Calculated properties

Compound; System; Functional; Remark; Mean distance from B to 3 Si neighbours (for the defect's B, 64-site cell) [Å]
silicon (Si); boron–vacancy pair (BSi–VSi), charge -1, C3v symmetry; HSE06 at r2SCAN's lattice; the ground state's spin is unsure; 2.043